First-principles data

* MoCl₅ on Mo₃Si(110) with Si termination and an Cl precoverage of 7.4 per nm², 1.35 nm² cell: rev-vdW-DF2 (remark: the layer rearranges into a higher form than its reference, and a lower one may exist) q_ads (Bader) -0.52 e, Δφ on adsorption 0.23 eV, highest unscaled harmonic adsorbate frequency ω_max 419 1/cm